MnRh2WO8 [P2/m] by PBEsol+DMFT → largest lasting moment of a d shell in the paramagnet 3.004 μB, largest instantaneous moment of a d shell 3.173 μB
intermetallic Co3InSn2 [P4mm, tetragonal] by PBEsol+DMFT → largest lasting moment of a d shell in the paramagnet 1.118 μB, largest instantaneous moment of a d shell 1.674 μB, mass enhancement of the quasiparticles 3.360
iron nickel germanide FeNi6Ge [P4/mmm, tetragonal], uniaxial strain ∥ [001]: -0.8% by PBEsol+DMFT → largest lasting moment of a d shell in the paramagnet 2.567 μB, largest instantaneous moment of a d shell 2.782 μB
Nb [Im-3m], -3% uniaxial strain along [001] by PBEsol+DMFT → largest lasting moment of a d shell in the paramagnet 0.125 μB, largest instantaneous moment of a d shell 1.742 μB, mass enhancement of the quasiparticles 1.123
intermetallic RuAl2 [I4/mmm, tetragonal], uniaxial strain ∥ [110]: -2% by PBEsol+DMFT → largest lasting moment of a d shell in the paramagnet 0.000 μB, largest instantaneous moment of a d shell 1.376 μB, mass enhancement of the quasiparticles 1.088
Cr2FeCo9N3 [P-3m1] by PBEsol+DMFT → largest lasting moment of a d shell in the paramagnet 4.344 μB, largest instantaneous moment of a d shell 4.436 μB
intermetallic CoRh [P-3m1, trigonal] by PBEsol+DMFT → largest lasting moment of a d shell in the paramagnet 0.985 μB, largest instantaneous moment of a d shell 1.722 μB, mass enhancement of the quasiparticles 2.263
manganese rhenium oxide MnRe2O8 [P-3m1, trigonal], +1.5% biaxial strain in (0001), no Poisson relaxation by PBEsol+DMFT (remark: not the ground state) → largest lasting moment of a d shell in the paramagnet 4.770 μB, largest instantaneous moment of a d shell 4.794 μB